Computed values

formula  symmetry  method  maximum co-polarised NLO coefficient d in the static limit [pm/V]  static Kurtz–Perry effective NLO coefficient d$_{KP}$ [pm/V]
Ag2WSe4  I-42m  r2SCAN, static, by perturbation theory  50.24  36.77
orthorhombic Ti$_2$ErNaO$_6$  Pmn2$_1$, No. 31  r2SCAN, static, by perturbation theory  21.17  9.13
rhombohedral calcium cyanate (CaC$_2$O$_2$N$_2$)  R3c, No. 161  r2SCAN, static, by perturbation theory  3.62  2.494
orthorhombic AlBeNa$_3$Si$_2$O$_8$  P2$_1$2$_1$2, No. 18  r2SCAN, static, by perturbation theory  0.15  0.107
Ba2Si5N8  Pmn21  r2SCAN, static, by perturbation theory  2.77  1.931
hexagonal erbium(III) chloride (ErCl$_3$)  P6$_3$/mmc, No. 194  the static χ⁽²⁾, static, by perturbation theory  0.00  0.00
InP3O9  Cc  r2SCAN, static, by perturbation theory  0.81  0.555
trigonal AgCsGeF$_6$  P312, No. 149  r2SCAN, static, by perturbation theory  0.08  0.0534